Computed values

r2SCAN+rVV10 run on K₂TiSnCl₈ [P2/m, No. 10] finished: EFG Vzz (K) = -1.75 ×10²¹ V/m², EFG asymmetry parameter η at the K site = 0.23, K NQCC (absolute value) = 2.56 MHz, highest pure quadrupole resonance frequency of potassium = 1.29 MHz, EFG Vzz (Ti) = 0.55 ×10²¹ V/m², EFG asymmetry parameter η at the Ti site = 0.40